Simulation summary

- Cu2Al, (001) film, about 11 Å thick: LDA D(E) averaged from about 0.2 eV below to about 0.2 eV above EF 0.272 states/eV per atom
- CuGe2As3 (space group Imm2), (100) surface, 5.9 Å film: PBEsol D(E) averaged from about 0.2 eV below to about 0.2 eV above EF 0.411 states/eV per atom
- GdCd3 (space group P63/mmc): HSEsol D(E) averaged from about 0.2 eV below to about 0.2 eV above EF 0.440 states/eV per atom, spin polarization near the Fermi level -13.23 %, largest on-site spin moment 7.226 μ_B
- Ti3AgS6(11-20) slab (space group R-3, rhombohedral), t_film = 5.8 Å: r²SCAN+D3(BJ)-ATM D(E) averaged from about 0.2 eV below to about 0.2 eV above EF 0.952 states/eV per atom
- Co2PtNiCu4(11-20) slab (space group P3m1, trigonal), t_film = 3.8 Å: r²SCAN+rVV10 D(E) averaged from about 0.2 eV below to about 0.2 eV above EF 0.581 states/eV per atom, spin polarization near the Fermi level -47.59 %, largest on-site spin moment 2.114 μ_B
- CoPt2Ni(11-20) slab (space group R-3m, rhombohedral), t_film = 5.3 Å: HSE06 D(E) averaged from about 0.2 eV below to about 0.2 eV above EF 0.176 states/eV per atom, spin polarization near the Fermi level 3.28 %, largest on-site spin moment 2.422 μ_B
- Sc5Co (space group C2/m), (100) surface, 10.1 Å film: r2SCAN D(E) averaged from about 0.2 eV below to about 0.2 eV above EF 1.289 states/eV per atom
- TaRh2(001) slab (space group Cmcm, orthorhombic), t_film = 9.7 Å: LDA D(E) averaged from about 0.2 eV below to about 0.2 eV above EF 0.698 states/eV per atom
- YCuP(11-20) slab (space group P-6m2, hexagonal), t_film = 11.7 Å: PBEsol (remark: doubtful) D(E) averaged from about 0.2 eV below to about 0.2 eV above EF 0.599 states/eV per atom
- NbW6Mo5(001) slab (space group Immm, orthorhombic), t_film = 13.4 Å: LDA (remark: doubtful) D(E) averaged from about 0.2 eV below to about 0.2 eV above EF 0.668 states/eV per atom
- Sc3RuPt2 (space group P-3m1), (10-10) surface, 11.8 Å film: PBEsol (remark: doubtful) D(E) averaged from about 0.2 eV below to about 0.2 eV above EF 0.509 states/eV per atom
- tellurium (Te) (space group Pm-3m, cubic), (110)-oriented surface, t_film = 8.9 Å: MS2 D(E) averaged from about 0.2 eV below to about 0.2 eV above EF 0.735 states/eV per atom
- BaScP(100) slab (space group P4/nmm, tetragonal), t_film = 10.5 Å: HSE06 D(E) averaged from about 0.2 eV below to about 0.2 eV above EF 0.753 states/eV per atom
- ZrTi4Ir(010) slab (space group C2/m, monoclinic), t_film = 4.5 Å: HSE06 D(E) averaged from about 0.2 eV below to about 0.2 eV above EF 0.733 states/eV per atom
- PdIn2(010) slab (space group Fddd, orthorhombic), t_film = 7.4 Å: BEEF-vdW D(E) averaged from about 0.2 eV below to about 0.2 eV above EF 0.439 states/eV per atom
- Rb2WF4Cl2 (space group C2/m), (010) surface, 6.2 Å film: PBEsol D(E) averaged from about 0.2 eV below to about 0.2 eV above EF 1.195 states/eV per atom
- YScPd2(110) slab (space group P4/mmm, tetragonal), t_film = 9.5 Å: PBEsol (remark: doubtful) D(E) averaged from about 0.2 eV below to about 0.2 eV above EF 0.668 states/eV per atom
- Pt2Ni2Cu5Al(100) slab (space group C2, monoclinic), t_film = 4.2 Å: HISS D(E) averaged from about 0.2 eV below to about 0.2 eV above EF 0.274 states/eV per atom
- PdCu3, (100)-oriented film, approximately 7 Å thick, with Cd on the outermost Cu sites: SG4 D(E) averaged from about 0.2 eV below to about 0.2 eV above EF 0.401 states/eV per atom
- Mg4HfAg5 (space group P4/mmm), (101) surface, 12.5 Å film: PBEsol D(E) averaged from about 0.2 eV below to about 0.2 eV above EF 0.462 states/eV per atom
- Co2Pd2Ni (space group I4mm), (110) surface, 5.5 Å film: HSE06 D(E) averaged from about 0.2 eV below to about 0.2 eV above EF 0.233 states/eV per atom, spin polarization near the Fermi level 6.39 %, largest on-site spin moment 2.327 μ_B
- Ti4SiC2As(11-20) slab (space group P-6m2, hexagonal), t_film = 6.2 Å: PBEsol D(E) averaged from about 0.2 eV below to about 0.2 eV above EF 0.568 states/eV per atom
- CuClI (space group P-1), (010) surface, 11.7 Å film: HSEsol (remark: doubtful: the run may have ended in a false, metastable or unconverged electronic or spin state) D(E) averaged from about 0.2 eV below to about 0.2 eV above EF 0.604 states/eV per atom
- tantalum diarsenide (TaAs2) (space group I4/mmm, tetragonal), (101)-oriented surface, t_film = 9.5 Å: optB88-vdW (remark: doubtful) D(E) averaged from about 0.2 eV below to about 0.2 eV above EF 0.458 states/eV per atom